crystal & space group & functional & permittivity at 633 nm (ε1) & permittivity at 633 nm (ε2) \\
\hline
Y6RhAg5 & Cmmm & r2SCAN meta-GGA & -3.5 & 7.2 \\
La2FeAgN & P4/mmm & r2SCAN meta-GGA & 1.8 & 15 \\
RhPtCuZn & F-43m & r2SCAN meta-GGA & -3.9 & 20 \\
MgZrZn10 & Pmmm, no. 47 & r2SCAN meta-GGA & 2.1 & 28 \\
Cu2InGe & P21/m, no. 11 & r2SCAN meta-GGA & -16 & 24 \\
Sc2MoRu3 & Cmmm & r2SCAN meta-GGA & 6.6 & 37 \\
Cr2MnNi9 & P4/mmm & r2SCAN meta-GGA & 8.6 & 30 \\
MgAu8Ge2 & C2/m, no. 12 & r2SCAN meta-GGA & -19 & 20 \\
Zr3ZnGa3 & C2/m, no. 12 & r2SCAN meta-GGA & 2.3 & 17 \\
CaAg12 & I4/mmm, no. 139 & r2SCAN meta-GGA & -17 & 3.8 \\
AlW4S8 & F-43m, no. 216 & r2SCAN meta-GGA & 14 & 2.8 \\
Zr3AgO & Cmcm & r2SCAN meta-GGA & 0.60 & 26 \\
Ta4Pt2C & Fd-3m, no. 227 & r2SCAN meta-GGA & 5.6 & 24 \\
MgZn5Ga2 & Immm, no. 71 & r2SCAN meta-GGA & -15 & 30 \\
SmBi & Fm-3m, no. 225 & r2SCAN+rVV10 & 8.9 & 12 \\
Lu3Ni6Si2 & Im-3m, no. 229 & r2SCAN meta-GGA & -13 & 31 \\
Sr4Pt3Ga & Pmm2, no. 25 & r2SCAN meta-GGA & 1.9 & 13 \\
PtAgAu2 & P4/mmm, no. 123 & r2SCAN meta-GGA & -9.0 & 16 \\
La2CdSi2 & P4/mbm, no. 127 & r2SCAN meta-GGA & 6.6 & 22 \\
Y6BS5 & C2/m, no. 12 & r2SCAN meta-GGA & -0.34 & 5.6 \\
La5Pd2Pt5 & C2/m, no. 12 & r2SCAN meta-GGA & 4.4 & 15 \\
Nb5B2As & I4/mcm, no. 140 & r2SCAN meta-GGA & 3.4 & 22 \\
ZnGaSnSb3 & Imm2, no. 44 & r2SCAN+rVV10 & 13 & 13 \\
CeMg2Rh3 & P-3m1, no. 164 & r2SCAN meta-GGA & 0.05 & 25 \\